Simulation summary

According to HSE06 + transition-state theory with a kT/h prefactor, a Si dangling bond (backed by three Si, a centre of the Pb family) near the interface of (110) silicon with a SiO2 overlayer (0.8 Å into the Si from interface 2, total charge 0, reaction: Si• + H2 → Si-H + H) (remark: one path at one site in one model; the released atom ends up bonded, not free; this method missed its lab check) has a log10(k_forward [s⁻¹]), ZPE included, at 125 °C of 1.4, a log10(k_forward [s⁻¹]), ZPE included, at 400 °C of 6.3, a log10 k_−1 (k_−1 in s⁻¹, reverse step, ZPE-corrected) at 125 °C of 10.2 and a log10 k_−1 (k_−1 in s⁻¹, reverse step, ZPE-corrected) at 400 °C of 11.5.
At the LC-ωPBE + transition-state theory with a kT/h prefactor level, the •Si≡C3 defect near the interface of SiO2 on polar-face 4H-SiC in model 3 (0.6 Å into the 4H-SiC from interface 1, the Si face, (0001), of 4H-SiC against SiO2, total charge 0, reaction: Si• + H2 → Si-H + H) (remark: one path at one site in one model; the released atom ends up bonded, not free; the reactants have a lower arrangement; the same calculation in HSE06 missed its lab check) shows a log10(k_forward [s⁻¹]), ZPE included, at 125 °C of 5.8 and a log10(k_forward [s⁻¹]), ZPE included, at 400 °C of 8.9.
At the r2SCAN + transition-state theory with a kT/h prefactor level, regular network O atom close to the interface of amorphous SiO2 on amorphous InGaZnO4 (4.3 Å into the amorphous InGaZnO4 from interface 2, total charge +1, reaction: O-H → H on another O, sought towards the channel's middle) (remark: one path at one site in one model; not checked against measurements) shows a log10(k_forward [s⁻¹]), ZPE included, at 125 °C of 9.7 and a log10(k_forward [s⁻¹]), ZPE included, at 400 °C of 11.3.
At the HISS + transition-state theory with a kT/h prefactor level, an O vacancy near the interface of SiO2 on Si0.75Ge0.25(001) at the in-plane lattice constant of Si (2.0 Å into the amorphous SiO2 from interface 1, total charge 0, reaction: Si-Si + H2O → Si-OH + H-Si) (remark: one path at one site in one model; not checked against measurements) shows a log10(k_forward [s⁻¹]), ZPE included, at 125 °C of 0.9, a log10(k_forward [s⁻¹]), ZPE included, at 400 °C of 6.0, a log10 k_−1 (k_−1 in s⁻¹, reverse step, ZPE-corrected) at 125 °C of -17.9 and a log10 k_−1 (k_−1 in s⁻¹, reverse step, ZPE-corrected) at 400 °C of -5.1.